Calculations on monoclinic Al3GaN2As2 in Cm with HSEsol (remark: doubtful) yield a theoretical E_gap of 0.36 eV.
With DFT-PBEsol, we obtain for tetragonal WSrBa2O6 in I4/m a wavenumber of the lowest-lying optical phonon at the Brillouin zone centre (negative if imaginary) of -40.47 1/cm, an average high-frequency dielectric constant of 4.523, a long-wavelength refractive index n∞ averaged over polarisation directions of 2.127 and a Δn (ne − no) of 0.032.